{"compound": "GeSb2SeTe3", "system": "two-dimensional (2D) nanosheet", "method": "rVV10", "remark": "doubtful", "electron affinity [eV]": 4.22}
{"compound": "GeSSe", "system": "sheet", "method": "DFT (PBEsol)", "remark": "doubtful", "electron affinity [eV]": 5.89}
{"compound": "Bi2SbAsSe3Te3", "system": "two-dimensional (2D) nanosheet, isotropic in-plane strain of +2%", "method": "r2SCAN+SOC", "remark": "doubtful", "electron affinity [eV]": 5.35}
{"compound": "SnPbF8", "system": "sheet", "method": "PW91", "electron affinity [eV]": 7.90}
{"compound": "SnSSe", "system": "sheet", "method": "rSCAN", "remark": "doubtful", "electron affinity [eV]": 5.42}
{"compound": "HfPtS4", "system": "two-dimensional (2D) nanosheet, isotropic in-plane strain of +0.5%", "method": "rSCAN", "electron affinity [eV]": 5.38}
{"compound": "Sc2SeTe2", "system": "sheet", "method": "DFT (r2SCAN)", "electron affinity [eV]": 4.65}
{"compound": "TiS2", "system": "sheet, on the lattice of ZrS2", "method": "DFT (PBEsol)", "electron affinity [eV]": 5.74}